First-principles data

orthorhombic BaGa2Se4 (space group No. 66) (under biaxial strain of +2.25% in the (010) plane, other dimensions fixed) was studied in DFT-PBEsol, where its hole mass (harmonic mean over directions) equals 0.570 m_e, its energy relative to the unstrained cell equals 6.339 meV/atom and its mean in-plane stress, positive in tension equals 1.555 GPa.

Within rVV10, C3H12InN (space group R3m) is found to have a density of 1.670 g/cm³, a mean distance to the nearest neighbour of 1.276 Å and a mean distance from the In site to its 3 nearest neighbours of 1.756 Å.